When Li3Au3H4F2 in Cm is calculated with vdW-DF2, the mean atomic volume is 13.1 Å³ per atom.
We ran DFT-PBEsol on Hf2PtAu in Cmmm (remark: doubtful: it relaxed to a cell whose proportions differ from the given one's by over 8%) and found that its bare c-axis plasma frequency ωp,c is 6.091 eV, its (ρλ)_avg over directions is 7.868 10⁻¹⁶ Ω m², its basal-plane ρλ is 8.486 10⁻¹⁶ Ω m², its ρ0λ along c is 6.867 10⁻¹⁶ Ω m², its polycrystalline Poisson's ratio ν (Hill average) is 0.432 and its vL (polycrystal) is 3.535 km s⁻¹.
We ran r2SCAN+rVV10 on B7N4As3 in I-4m2 and found that its formation energy per atom is -0.22 eV/atom.
When InGa5BSb7 in R3m is calculated with SG4, the formation energy per atom is 0.10 eV/atom.